{"formula": "Sc2Ti2Sn2O", "sg": "I4/mmm, no. 139", "xc": "HISS", "density of states within about 0.2 eV of the Fermi level [states/eV per atom]": 0.813}
{"formula": "Sc5Pt4Sn", "sg": "P4/mmm, no. 123", "xc": "DFT-LDA", "density of states within about 0.2 eV of the Fermi level [states/eV per atom]": 0.662}
{"formula": "TaNi7As2 (100)", "sg": "I4/mmm, no. 139", "case": "7.3 Å film", "xc": "r²SCAN", "density of states within about 0.2 eV of the Fermi level [states/eV per atom]": 0.592}
{"formula": "Pt2AuSn6 (10-10)", "sg": "P-31m, no. 162", "case": "11.5 Å film", "xc": "DFT-LDA", "density of states within about 0.2 eV of the Fermi level [states/eV per atom]": 0.508}
{"formula": "IrRh2Ni2Al5", "sg": "R3m, no. 160", "xc": "GGA-PBEsol", "density of states within about 0.2 eV of the Fermi level [states/eV per atom]": 0.439}
{"formula": "Hf2TaSe6", "sg": "R-3, no. 148", "case": "atomically thin sheet, 4 layers", "xc": "vdW-DF-C09", "density of states within about 0.2 eV of the Fermi level [states/eV per atom]": 0.427}
{"formula": "AuGa", "case": "film with its surfaces parallel to the (10-10) planes, about 10 Å thick, with Pb for the outermost Ga", "xc": "vdW-DF-cx", "remark": "doubtful", "density of states within about 0.2 eV of the Fermi level [states/eV per atom]": 0.371}
{"formula": "Y3CBi", "sg": "P4/mbm", "case": "(100) surface, 6.9 Å film", "xc": "DFT-LDA", "density of states within about 0.2 eV of the Fermi level [states/eV per atom]": 0.884}
{"formula": "Ru2IrSi3", "sg": "P4/mmm, no. 123", "xc": "TM", "density of states within about 0.2 eV of the Fermi level [states/eV per atom]": 0.487}
{"formula": "NbTe3", "sg": "Cmcm", "xc": "HSE06+D3(BJ)", "density of states within about 0.2 eV of the Fermi level [states/eV per atom]": 0.325}
{"formula": "Y3Fe4Ga4 (001)", "sg": "I-43m, no. 217", "case": "7.3 Å film", "xc": "GGA-PBEsol", "density of states within about 0.2 eV of the Fermi level [states/eV per atom]": 1.004, "spin polarisation near the Fermi level [%]": -12.84, "largest spin moment on one atom [μB]": 1.829}
{"formula": "GdFe2B2", "sg": "I4/mmm", "case": "(101) surface, 10.0 Å film", "xc": "HSE", "density of states within about 0.2 eV of the Fermi level [states/eV per atom]": 0.245, "spin polarisation near the Fermi level [%]": 26.26, "largest spin moment on one atom [μB]": 7.115}
{"formula": "YRhPdIn", "sg": "F-43m, no. 216", "xc": "r²SCAN", "density of states within about 0.2 eV of the Fermi level [states/eV per atom]": 0.644, "mean Fermi velocity [10⁵ m/s]": 5.076}
{"formula": "Zr3Au", "sg": "P4/mmm", "xc": "HISS+SOC", "density of states within about 0.2 eV of the Fermi level [states/eV per atom]": 0.578}
{"formula": "Fe2IrAl3", "sg": "P4/mmm", "xc": "DFT-LDA", "density of states within about 0.2 eV of the Fermi level [states/eV per atom]": 0.695, "spin polarisation near the Fermi level [%]": -59.96, "largest spin moment on one atom [μB]": 0.618}
{"formula": "RuCuZn2", "case": "(110) film, about 8 Å thick", "xc": "HSE", "density of states within about 0.2 eV of the Fermi level [states/eV per atom]": 0.238}